At the r2SCAN+U level, Na₂LiNpCl₈ (space group P2/m) shows a formation energy relative to the convex hull of 102 meV atom⁻¹ and a mass density of 2.90 g cm⁻³.
At the DFT-r2SCAN level, CaVTeO₆ (space group P3̄1c) shows an in-plane (ab) electron effective mass of 3.4 m_0.
At the DFT-r2SCAN level, YIrIn5 (space group P4/mmm) shows an avg. Bader charge (Y) of 1.49 e, an avg. Bader charge (Ir) of -1.37 e and an avg. Bader charge (In) of -0.02 e.
At the r2SCAN+rVV10 level, Ca₂PbSnTe₄ (space group I4/mmm) shows a hole effective mass m_h* in the (001) plane of 0.080 m_0 and a hole effective mass along c of 0.15 m_0.
According to r2SCAN+rVV10, Ba6AsP2N (space group P21/c) has a stiffness matrix element C44 of 16.2 GPa, a stiffness matrix element C55 of 8.3 GPa, a stiffness matrix element C66 of 13.3 GPa, a stiffness matrix element C15 of 1.1 GPa, a stiffness matrix element C25 of 5.2 GPa and a stiffness matrix element C35 of -5.6 GPa.
At the DFT-r2SCAN level, CaIn₆Sn₂ (space group P3̄m1) shows a theoretical energy gap of 0.00 eV.
According to r2SCAN+rVV10, C₆H₁₃NO₃ (space group P1̄) has a number of electrons in occupied 2p states per C atom of 2.7, a centroid of the occupied C 2p PDOS (E_VBM = 0) of -5.02 eV, a number of electrons in occupied 1s states per H atom of 0.6, a centroid of the occupied H 1s PDOS (E_VBM = 0) of -5.18 eV, a number of electrons in occupied 2p states per O atom of 4.7 and a centroid of the occupied O 2p PDOS (E_VBM = 0) of -2.79 eV.
According to DFT-r2SCAN, Ag₄Bi₃InS₈ (space group R3̄m) has an interband imaginary permittivity ε″ at 3 eV of 27 and an interband imaginary permittivity ε″ at 5 eV of 6.2.